formula & case & theory & remark & result \\
\hline
wurtzite Al0.67Sc0.33N with Ga on 16.7% of the cation sites & (0001) film at +1% biaxial strain, one quasi-random Al24Sc16Ga8N48 cell, uniform polarization reversal through the layered hexagonal structure & DFT-LDA & the same calculation in r2SCAN+rVV10 missed its lab check; real films switch at far lower fields & theoretical intrinsic coercivity from the steepest slope of the polarization-reversal path, forward 17.1 MV/cm; intrinsic coercive field from max. dE/dP along the path, backward switching 17.1 MV/cm \\
an O vacancy near the interface of amorphous SiO2 on amorphous InGaZnO4 (model 2) & 6.4 Å into the amorphous InGaZnO4 from interface 2, total charge 0, reaction: the O vacancy + H2 → 2 H on its cations & HISS & one path at one site in one model; an end point may not be fully relaxed; not checked against measurements & formation energy of the final state from the neutral site and gas-phase H2 0.28 eV \\
aqueous Si(OH)3-CH2SiH3 + HF2⁻ reaction (Si-C bond broken, SiC or SiCO cluster model) & no further explicit waters, etchant at 1 mol/L, associative path & ωB97M-V/SMD//B3LYP-D4 & this method missed its lab check; the change with temperature is unreliable; B3LYP-D4 and ωB97M-V disagree, so the saddle may be misplaced; with so few waters the separated reactants lie too high, so the etchant seems too reactive & Gibbs free energy barrier at 80 °C (largest rise from the reactants or any preceding minimum) 125.6 kJ/mol; log10(k_Eyring/s⁻¹) per bond at 80 °C with 1 mol/L etchant -5.7 \\
CF3C(O)CC(CF3)O* → CC(CF3)O* + CF3CO* on Ru(0001) & - & r2SCAN+rVV10//rev-vdW-DF2 & not checked against measurements & reaction energy with each species adsorbed separately -0.13 eV \\